Crystal, Space group, Theory, Remark, E_form [eV atom⁻¹]
W2MoSi6, C222, mBEEF, doubtful: it includes the strain energy of another functional's geometry, -0.24